First-principles data

hydrogen-occupied oxygen vacancy (one H) in a-In-Ga-Zn-O, metal atomic ratio In:Ga:Zn = 2:1:3, charge state -1, H bonded to Ga (1.55 Å) and Zn (1.97 Å), closest O 2.46 Å away from H by r2SCAN meta-GGA (remark: a learned potential made the glass; this method's wavenumbers just missed their lab check) -> harmonic ν_max of H 1985 cm-1, Bader charge of the hydrogen atom -0.42 e
clean ruthenium (0001) surface, reaction SiH3(nBu) → SiH2(nBu)* + H* (SiH3(nBu) = butylsilane), surface cell area 1.01 nm², p = 10 Pa by transition-state theory on r²SCAN+rVV10 (remark: this method missed its lab check on sticking probabilities; an upper limit; no saddle was found) -> log10 γ (γ = reaction probability per collision) at 250 °C 0.0
fcc Rh, vacancy-mediated Zr diffusion on the Rh sublattice, path: the lowest for long-range travel by r2SCAN meta-GGA -> E_m 1.93 eV
InGaZnO₄ (amorphous, low density, 5.24 g/cm³), O atom (bonded to 3 In; 3.49 Å from the defect) at an O vacancy holding two H (charge 0; as two H on metals; the missing O was bonded to 2 In and 1 Ga; nearest metals Ga at 1.8 Å, In at 2.3 Å, In at 2.4 Å, Ga at 3.2 Å and Ga at 3.4 Å) by r2SCAN meta-GGA (remark: such values missed their lab check; a learned potential made the glass) -> ¹⁷O quadrupole coupling constant (C_Q) 5.70 MHz, electric field gradient asymmetry parameter 0.41
HfN in Fm-3m, W migration by the vacancy mechanism, on Hf's site, paired with a vacancy of Hf, rich limits set by the pure elements or spontaneous vacancies, ignoring other compounds by PBEsol on r²SCAN geometries (remark: the same calculation in r2SCAN missed its lab check; diffusion in real samples may be far faster) -> activation energy of diffusion with equilibrium vacancies, Hf-rich 6.19 eV, activation energy of diffusion with equilibrium vacancies, N-rich 4.30 eV
wurtzite-structure ZnO with 8.33% cation-site occupancy by lanthanum and 4.17% charge-compensating metal-site vacancies, σ = 0, monodomain, single SQS configuration, Zn₄₂La₄O₄₈ by r2SCAN meta-GGA (remark: the same calculation in r2SCAN+rVV10 missed its lab check) -> piezoelectric strain coefficient d33 11.5 pm/V, piezoelectric strain coefficient d31 -5.5 pm/V, piezoelectric strain coefficient d15 -8.8 pm/V, d33,f (clamped film, along c) 6.28 pm/V
an isolated pair of neutral Cl and Rb atoms, lowest electronic state found, head-on collision, by centre-of-mass energy by scalar-relativistic CCSD(T) (remark: not checked against measurements) -> classical turning point at 1000 eV 0.534 angstrom
H–Si(110) (one Si–H bond per surface Si), band of the bend of SiH bonded to three Si (10 modes per cell) at the reacting site before the step Si-H* + MoO2Cl2 → Si-MoO2Cl* + HCl, 1.3 nm² supercell by DFT (PBEsol) (remark: not checked against measurements; rough, from few k-points) -> in-plane infrared intensity I_x + I_y per cell 2600 km/mol
cyclo[C(CHCH3)CHCHCHCH] adsorbed on Ni/Si-terminated NiSi(111) by rev-vdW-DF2 -> ΔE_ZPE upon adsorption 0.04 eV, net QTAIM charge on the adsorbate -1.10 e, ΔΦ_ads at an area of 1.16 nm² per adsorbate -0.60 eV, highest adsorbate normal-mode frequency (harmonic approximation) 3135 cm-1
zinc blende AlSb, substitutional Si on the Sb site, defect charge of -1 by r2SCAN meta-GGA -> Si off-site displacement Δr 0.00 angstrom
amorphous In-Zn oxide (In:Zn = 1:1), O atom (bonded to 1 In and 3 Zn; 2.85 Å from the defect) at an O vacancy (charge 0; the missing O was bonded to 2 In and 2 Zn; nearest metals Zn at 1.6 Å, In at 2.0 Å, Zn at 2.1 Å, In at 2.3 Å and Zn at 3.4 Å) by HSE06 on r²SCAN geometries (remark: such values missed their lab check; a learned potential made the glass; it may ionize in a larger cell) -> ¹⁷O quadrupole coupling constant (C_Q) 3.58 MHz
gaseous BHCl2⁻, doublet, anion of: dichloroborane by ωB97X-D3(BJ) -> Hirshfeld charge on B -0.23 e, Hirshfeld charge on H -0.13 e, charge on each chlorine atom by Hirshfeld partitioning -0.32 e, Hirshfeld spin density on B 0.71, Hirshfeld spin density on H 0.06, spin population (Hirshfeld) of each chlorine atom 0.11